Ga6AlN7 in C2/m, (100) in-plane biaxial strain of +1% / DFT-LDA / CBM effective mass: 0.23 m₀
W4Se5Te3 in P3m1, -1.5% [1-100] uniaxial strain, lateral dimensions fixed / r²SCAN+rVV10 (remark: doubtful) / CBM effective mass: 0.42 m₀
ZrSi5N8 in I-4, (001) in-plane biaxial strain of +1.5% / r2SCAN meta-GGA (remark: doubtful) / CBM effective mass: 1.63 m₀
HfTiS6, ultrathin sheet, biaxially strained in plane by -1% / GGA-PBE / CBM effective mass: 0.54 m₀
Be3Zn3SSe5 in P3m1 / GGA-PBE / CBM effective mass: 0.22 m₀
MgSiO3 in C2/m, (001) in-plane biaxial strain of +3% / GGA-PBEsol / CBM effective mass: 0.43 m₀
ZrGeSi2O8 in P3m1, at the lattice parameters of TiGeSi2O8 / GGA-PBEsol / CBM effective mass: 0.68 m₀
MgScGaSnN4 in Pm / r2SCAN meta-GGA / CBM effective mass: 0.24 m₀
SnGeSi2O8 in Cmm2, -3% (001) biaxial strain, out-of-plane dimension fixed / GGA-PBEsol / CBM effective mass: 0.36 m₀
LiZnNbO4 in P4122, ε_[001] = +1.6%, uniaxial / GLLB-SC / CBM effective mass: 0.89 m₀
GeSiS4 in I-4 / PBE+D3 / CBM effective mass: 0.79 m₀
WMoSe2Te2 in Imm2 / rSCAN / CBM effective mass: 0.50 m₀
Al3B2P2As3 in R3m, (11-20) in-plane biaxial strain of -2% / GGA-PBE / CBM effective mass: 0.41 m₀
TaSbO5 in P2/m / PBE+U / CBM effective mass: 0.42 m₀
HfZr2TiO8 in I-42m / rev-vdW-DF2 / CBM effective mass: 2.93 m₀
SrTiO3 in P4mm, +1.6% (001) biaxial strain, out-of-plane dimension fixed / GGA-PBE / CBM effective mass: 0.59 m₀ [experimental value: SrTiO3 (Pm-3m): electron mass = 1.3 m_e (density-of-states, degenerate n-type, Schottky barrier tunnelling)]